First-principles data

amorphous InGaZnO4 of low density (5.24 g/cm³), Ga atom (bonded to 4 O; 2.25 Å from the defect) at an O vacancy (charge +2; the missing O was bonded to 2 Ga and 1 Zn; nearest metals Ga at 2.2 Å, Zn at 2.3 Å, Ga at 2.6 Å, Zn at 3.0 Å and Ga at 3.3 Å) by DFT-r2SCAN (remark: not checked against measurements; a learned potential made the glass; the structure isn't a minimum in HSE06; includes a lasting rearrangement of the glass; without the cell's charged background, about 0.2 eV higher per unit of positive charge; with the core hole its sign may differ) → initial-state Ga 1s binding-energy shift (relative to its element's mean in the defect-free film) -0.20 eV, initial-state Ga 1s binding-energy shift (relative to the same atom without the defect) -0.09 eV
a-InGaZnO (In:Ga:Zn = 1:3:2), Ga atom (bonded to 4 O; 3.49 Å from the defect) at an O vacancy (charge 0; the missing O was bonded to 1 In, 1 Ga and 2 Zn; nearest metals Ga at 1.4 Å, Zn at 1.4 Å, In at 2.5 Å, Zn at 2.7 Å and Zn at 3.4 Å) by DFT-r2SCAN (remark: not checked against measurements; a learned potential made the glass; with the core hole its sign may differ) → initial-state Ga 1s binding-energy shift (relative to its element's mean in the defect-free film) -0.11 eV, initial-state Ga 1s binding-energy shift (relative to the same atom without the defect) -0.07 eV
a-InGaZnO (In:Ga:Zn = 4:2:3), Ga atom (neighbours O at 1.82, 1.91 and 1.95 Å; H at 1.57 Å; nearest metal Zn at 2.97 Å; 1.57 Å from the defect) at an O vacancy holding one H (charge -1; as H on metal; the missing O was bonded to 1 In, 1 Ga and 1 Zn; nearest metals Zn at 1.8 Å, In at 1.8 Å, In at 2.8 Å, In at 2.9 Å and Ga at 3.1 Å) by DFT-r2SCAN (remark: not checked against measurements; a learned potential made the glass; metals trap two of the electrons, and in HSE06 such forms are almost never as stable as charge +1; without the cell's charged background, about 0.2 eV higher per unit of positive charge; with the core hole its sign may differ) → initial-state Ga 1s binding-energy shift (relative to its element's mean in the defect-free film) 0.27 eV, initial-state Ga 1s binding-energy shift (relative to the same atom without the defect) 0.23 eV
a-InGaZnO (In:Ga:Zn = 3:1:1), Ga atom (bonded to 4 O; 3.21 Å from the defect) at an O vacancy (charge 0; the missing O was bonded to 2 In and 2 Zn; nearest metals In at 1.7 Å, Zn at 2.1 Å, In at 2.2 Å, Zn at 2.6 Å and Ga at 3.2 Å) by DFT-r2SCAN (remark: not checked against measurements; a learned potential made the glass; with the core hole its sign may differ) → initial-state Ga 1s binding-energy shift (relative to its element's mean in the defect-free film) 0.19 eV, initial-state Ga 1s binding-energy shift (relative to the same atom without the defect) 0.05 eV
amorphous Ga2O3, Ga atom (bonded to 5 O; 3.97 Å from the defect) at an O vacancy (charge 0; the missing O was bonded to 3 Ga; nearest metals Ga at 1.7 Å, Ga at 1.9 Å, Ga at 3.1 Å, Ga at 3.2 Å and Ga at 3.7 Å) by DFT-r2SCAN (remark: not checked against measurements; a learned potential made the glass; includes a lasting rearrangement of the glass; with the core hole its sign may differ) → initial-state Ga 1s binding-energy shift (relative to its element's mean in the defect-free film) -0.22 eV, initial-state Ga 1s binding-energy shift (relative to the same atom without the defect) 0.05 eV
a-InGaZnO (In:Ga:Zn = 1:1:4), Ga atom (bonded to 4 O; 3.42 Å from the defect) at an O vacancy (charge +2; the missing O was bonded to 1 In and 3 Zn; nearest metals Zn at 2.4 Å, Zn at 2.4 Å, Zn at 2.4 Å, In at 2.6 Å and Zn at 3.1 Å) by DFT-r2SCAN (remark: not checked against measurements; a learned potential made the glass; includes a lasting rearrangement of the glass; without the cell's charged background, about 0.2 eV higher per unit of positive charge; with the core hole its sign may differ) → initial-state Ga 1s binding-energy shift (relative to its element's mean in the defect-free film) 0.17 eV, initial-state Ga 1s binding-energy shift (relative to the same atom without the defect) 0.07 eV
non-crystalline Ga-Zn oxide of metal composition Ga:Zn = 5:1, Ga atom (bonded to 4 O; 3.76 Å from the defect) at an O vacancy holding one H (charge -1; as H on metal; the missing O was bonded to 3 Ga; nearest metals Ga at 1.6 Å, Ga at 1.8 Å, Ga at 2.1 Å, Ga at 3.4 Å and Ga at 3.4 Å) by DFT-r2SCAN (remark: not checked against measurements; a learned potential made the glass; metals trap two of the electrons, and in HSE06 such forms are almost never as stable as charge +1; without the cell's charged background, about 0.2 eV higher per unit of positive charge; with the core hole its sign may differ) → initial-state Ga 1s binding-energy shift (relative to its element's mean in the defect-free film) 0.13 eV, initial-state Ga 1s binding-energy shift (relative to the same atom without the defect) -0.24 eV
a-InGaZnO (In:Ga:Zn = 1:2:1), Ga atom (bonded to 4 O; 3.52 Å from the defect) at an O vacancy (charge +2; the missing O was bonded to 2 In and 1 Ga; nearest metals Ga at 2.0 Å, In at 2.0 Å, In at 2.9 Å, In at 3.4 Å and Ga at 3.5 Å) by DFT-r2SCAN (remark: not checked against measurements; a learned potential made the glass; includes a lasting rearrangement of the glass; without the cell's charged background, about 0.2 eV higher per unit of positive charge; with the core hole its sign may differ) → initial-state Ga 1s binding-energy shift (relative to its element's mean in the defect-free film) -0.05 eV, initial-state Ga 1s binding-energy shift (relative to the same atom without the defect) -0.09 eV